DFT results

Formula; Symmetry; System; Theory; Remark; ²⁷Al nuclear quadrupole coupling constant (NQCC) [MHz]; N↑ − N↓ in the atom's Voronoi cell [electrons]
wurtzite aluminium nitride; P6_3mc, No. 186; complex of zirconium at the aluminum position and the nitrogen self-interstitial (Zr_Al–N_i), charge -1, spin 1/2, about C1 symmetry, nucleus: Al with 4 N at 1.76 to 1.91 Å, 3.36 Å from the atom with the most spin; DD-PBE0 on HSE06 geometries; this charge is never the stable one; -8.36; -0.001
alpha-aluminium oxide; -; complex of gallium at the aluminum position and germanium at the aluminum position (GaAl–GeAl), charge 0, spin 1/2, about C3 symmetry, nucleus: Al with 6 O at 1.84 to 1.98 Å, 2.85 Å from the atom with the most spin, mean of 3 alike; DD-PBE0 on HSE06 geometries; this charge is never the stable one; 2.20; -0.001